Computed values

* tantalum disilicide in #180, Mg hopping between interstitial positions: RPBE on r2SCAN geometries (remark: not checked against measurements) migration energy along [001] 0.99 eV, Em (3D) 1.11 eV, highest saddle-point energy along the Mg diffusion path relative to bulk Mg 6.10 eV